DFT results

Formula, System, Theory, Remark, Bader charge on Sn at the site of attack [e], Partial charge (Bader) on the leaving O [e], net Bader charge on the reacting molecule's F [e], AIM charge on the hydrogen atom being transferred [e]
amorphous ZnSnO3, "reaction Sn-O + HF → Sn-F + H-O of one molecule with one Sn-O bond, at one 2 Å bond picked for a low transition state, with the attacked Sn bonded to 5 O, and the leaving O to 2 Sn and 1 Zn at angles of 126° and 132° to the bond, in the product", r2SCAN+rVV10, a learned potential made the glass; the molecule falls apart with no barrier; the attacked bond doesn't fully break, 2.56, -1.29, -0.80, 0.64